Simulation summary

Compound	Space group	System	Method	Remark	Isotropic ⁶³Cu hyperfine coupling a [MHz]
monoclinic hafnia	-	Zr(Hf)–Cu(i) complex, charge +2, spin 1/2, about C1 symmetry, nucleus: Cu with 4 O at 1.90 to 1.91 Å and 2 Hf at 2.55 Å, part of the defect and with the most spin	r2SCAN on HSE06 geometries	transition-metal guests' couplings missed their lab check; much of the isotropic part may be the PAW potential's error; the orbital term is left out, and may be large	-353
zinc-blende silicon carbide	-	point defect Cu(Si), 3C polytype, charge -2, spin 1/2, about C1 symmetry, nucleus: Cu with 4 C at 2.01 to 2.04 Å, part of the defect and with the most spin	r2SCAN on HSE06 geometries	transition-metal guests' couplings missed their lab check; much of the isotropic part may be the PAW potential's error; the orbital term is left out, and may be large	-127
corundum (aluminum oxide)	-	N(O)–Cu(i) complex, charge +2, spin 1, about C1 symmetry, nucleus: Cu with 5 O at 1.93 to 2.01 Å, 1 N at 1.94 Å and 2 Al at 2.26 to 2.28 Å, part of the defect and with the most spin	DD-PBE0 on HSE06 geometries	transition-metal guests' couplings missed their lab check; much of the isotropic part may be the PAW potential's error; the orbital term is left out, and may be large	-247
α-germanium	-	point defect Cu(Ge), at the measured lattice, charge 0, spin 1/2, about Cs symmetry, nucleus: Cu with 4 Ge at 2.30 to 2.38 Å, part of the defect and with the most spin	r2SCAN on HSE06 geometries	transition-metal guests' couplings missed their lab check; probably depends on the cell's size; sensitive to the k-mesh; much of the isotropic part may be the PAW potential's error; rough, as it's sensitive to the k-mesh; the orbital term is left out, and may be large	-31.8
c-BN	-	Cu replacing B, charge -1, spin 1/2, about Cs symmetry, nucleus: Cu with 4 N at 1.81 to 1.82 Å, part of the defect and with the most spin	r2SCAN on HSE06 geometries	transition-metal guests' couplings missed their lab check; much of the isotropic part may be the PAW potential's error; the orbital term is left out, and may be large	-161
alpha-quartz SiO2	P3221	Ge on Si's site next to interstitial Cu, charge 0, spin 1/2, about C1 symmetry, nucleus: Cu with 2 O at 1.93 to 1.98 Å and 1 Ge at 2.33 Å, part of the defect and with the most spin	HSE	transition-metal guests' couplings missed their lab check; this charge is never the stable one; much of the isotropic part may be the PAW potential's error; the orbital term is left out, and may be large	158